Computed values

- Cu₃Ni₂O₆Ta (space group C2/m), (010) facet, on: cation: r2SCAN+U CO adsorption energy at a metal or metalloid cation site -0.69 eV, H₂O adsorption energy at a metal or metalloid cation site -1.01 eV, cation-site adsorption energy of CO relative to that of H₂O 0.33 eV
- NiFeTi2O6 (space group P-1), (001) surface, on: cation: r2SCAN+U CO adsorption energy at a metal or metalloid cation site -0.59 eV, H₂O adsorption energy at a metal or metalloid cation site -0.97 eV, cation-site adsorption energy of CO relative to that of H₂O 0.38 eV